We ran r2SCAN on an In atom (bonded to 6 O at 2.10 to 2.35 Å) in a-InGaZnO4 (cooling rate 3 K/ps) (undefected host, quenched structure no. 8) (remark: such values missed their lab check, which had only other elements; a learned potential made the glass) and found that its ¹¹⁵In quadrupolar coupling constant C_Q is -225 MHz and its electric field gradient asymmetry parameter is 0.30.
We ran LAK on r2SCAN geometries on an In atom (bonded to 5 O; to 6 O without the defect; 2.64 Å from the defect) at an O vacancy (charge 0; the missing O was bonded to 3 In; nearest metals In at 1.5 Å, In at 1.9 Å, In at 2.6 Å, In at 3.0 Å and In at 3.5 Å) in amorphous In-Ga-Zn-O (In:Ga:Zn = 10:1:1) (remark: such values missed their lab check, which had only other elements; a learned potential made the glass) and found that its ¹¹⁵In quadrupolar coupling constant C_Q is 249 MHz.
When an In atom (with a share of the trapped electrons; neighbours O at 2.22, 2.33 and 2.38 Å; nearest metal Zn at 3.20 Å; 1.74 Å from the defect) at an O vacancy (charge 0; the missing O was bonded to 2 In and 1 Zn; nearest metals In at 1.7 Å, Zn at 2.0 Å, In at 2.2 Å, In at 3.1 Å and Zn at 3.8 Å) in amorphous In-Zn oxide (In:Zn = 1:1) is calculated with r2SCAN (remark: such values missed their lab check, which had only other elements; a learned potential made the glass), the ¹¹⁵In quadrupolar coupling constant C_Q is -247 MHz and the electric field gradient asymmetry parameter is 0.63.
When an In atom (bonded to 4 O; to 5 O without the defect; 2.37 Å from the defect) at an O vacancy holding one H (charge +1; as H on metal; the missing O was bonded to 4 In; nearest metals In at 2.0 Å, In at 2.1 Å, In at 2.4 Å, In at 2.4 Å and In at 3.7 Å) in amorphous In2O3 is calculated with HSE06 on r2SCAN geometries (remark: such values missed their lab check, which had only other elements; a learned potential made the glass; the sign means little, as η is near 1), the ¹¹⁵In quadrupolar coupling constant C_Q is 239 MHz.